Computed values

At the r2SCAN-D4//ωB97X-D3(BJ) level, the gas-phase dissociative ionization e⁻ + TaCl2(OH) → TaCl(OH)⁺ + Cl + 2 e⁻ (remark: not checked against measurements; a ground state's spin is unsure) shows a 0 K thermochemical limit for the reaction of 12.18 eV.
At the CCSD(T)//ωB97X-D3(BJ) level, the dissociative (e,2e) ionization of gas-phase MgF(NH2) to NH2⁺ and neutral MgF (remark: not checked against measurements) shows a 0 K thermochemical limit for the reaction of 14.69 eV.
According to PBE0-D3(BJ)//ωB97X-D3(BJ), the gas-phase dissociative electron attachment e⁻ + Si(OMe)2(OiPr) → Si(OMe)2 + OiPr⁻ (remark: not checked against measurements) has a 0 K thermochemical limit for the reaction of 1.24 eV.
According to ωB97M-V//ωB97X-D3(BJ), the gas-phase DEA channel ZnCl(OH) + e⁻ → ZnCl + OH⁻ (remark: not checked against measurements) has a 0 K thermochemical limit for the reaction of 2.42 eV.
According to B2GP-PLYP-D3(BJ)//ωB97X-D3(BJ), dissociative electron capture by gaseous RuO4 to give RuO3⁻ and atomic oxygen (remark: not checked against measurements; spin-contaminated) has a 0 K thermochemical limit for the reaction of 2.00 eV.
At the CCSD(T)//ωB97X-D3(BJ) level, the gas-phase dissociative electron attachment e⁻ + GaMe(nPr) → Ga(nPr) + CH3⁻ (remark: not checked against measurements) shows a 0 K thermochemical limit for the reaction of 1.37 eV.
According to B2GP-PLYP-D3(BJ)//ωB97X-D3(BJ), the electron-induced heterolysis SnF(NH2)3 → SnF(NH2)2⁺ + NH2⁻ in the gas phase (remark: not checked against measurements) has a 0 K thermochemical limit for the reaction of 9.99 eV.
According to B2GP-PLYP-D3(BJ)//ωB97X-D3(BJ), the gas-phase dissociative ionization e⁻ + InF3(thf) → InF2(thf)⁺ + F + 2 e⁻ (thf: tetrahydrofuran) (remark: not checked against measurements) has a 0 K thermochemical limit for the reaction of 11.94 eV.